crystal	symmetry	experiment	theory	result
Pd2LaSb2	P4/nmm	-	r²SCAN+rVV10	crystal density 8.72 g/cc; energy above the convex hull of competing phases -16 meV/atom; cohesive energy (E_coh) 4.70 eV per atom; N(EF) 0.34 per eV per atom
ScReAl	Imma	-	r2SCAN	crystal density 8.36 g/cc; energy above the convex hull of competing phases 18 meV/atom; cohesive energy (E_coh) 5.47 eV per atom; N(EF) 0.67 per eV per atom
HgCu2GeTe2S2	C2	-	r2SCAN	crystal density 6.23 g/cc; energy above the convex hull of competing phases 59 meV/atom; cohesive energy (E_coh) 3.05 eV per atom
Mo4Nb	I4/mmm	-	r2SCAN	crystal density 9.84 g/cc; energy above the convex hull of competing phases 0 meV/atom; cohesive energy (E_coh) 5.85 eV per atom; N(EF) 0.46 per eV per atom
In2PtGd	Cmcm	-	r2SCAN	crystal density 10.84 g/cc; energy above the convex hull of competing phases 0 meV/atom; cohesive energy (E_coh) 4.48 eV per atom; N(EF) 0.40 per eV per atom
Ca2NiPtP2	Pmc21	-	r2SCAN	crystal density 5.87 g/cc; energy above the convex hull of competing phases 7 meV/atom; cohesive energy (E_coh) 4.70 eV per atom
Fe2Al3	I4/mmm	-	OFR2	crystal density 5.31 g/cc; N(EF) 0.78 per eV per atom
MnSeO4 (manganese selenate)	Pnma	density = 4.157 g/cm³ (β, ZnSO4 type, X-ray density)	r²SCAN+U+rVV10	crystal density 4.12 g/cc; energy above the convex hull of competing phases 74 meV/atom
Ni8As2P	C2/m	-	r2SCAN	crystal density 8.64 g/cc; energy above the convex hull of competing phases 34 meV/atom; cohesive energy (E_coh) 4.46 eV per atom; N(EF) 0.41 per eV per atom
Pd8TcSe15	P1	-	r²SCAN+rVV10	crystal density 7.08 g/cc; energy above the convex hull of competing phases 168 meV/atom; cohesive energy (E_coh) 3.65 eV per atom
Zr2PS2	R-3m	-	r²SCAN+rVV10	crystal density 4.40 g/cc; energy above the convex hull of competing phases 36 meV/atom; cohesive energy (E_coh) 6.01 eV per atom; N(EF) 0.34 per eV per atom
PbSO3	Pnma	density = 6.468 g/cm³	r2SCAN	crystal density 6.43 g/cc; energy above the convex hull of competing phases 95 meV/atom; cohesive energy (E_coh) 4.23 eV per atom
Hf4O	P2/m	-	r²SCAN+rVV10	crystal density 13.42 g/cc; cohesive energy (E_coh) 7.12 eV per atom; N(EF) 0.467 per eV per atom
Th3Ni3Ge4	I-43d	-	r2SCAN	crystal density 9.75 g/cc; energy above the convex hull of competing phases 114 meV/atom; cohesive energy (E_coh) 5.42 eV per atom; N(EF) 1.29 per eV per atom
LuAl7Si16O48	P1	-	r²SCAN+rVV10	crystal density 2.97 g/cc; energy above the convex hull of competing phases 107 meV/atom; cohesive energy (E_coh) 6.30 eV per atom
GaPdTi6N2	Fm-3m	-	r2SCAN	crystal density 5.95 g/cc; energy above the convex hull of competing phases 37 meV/atom; cohesive energy (E_coh) 5.57 eV per atom; N(EF) 0.77 per eV per atom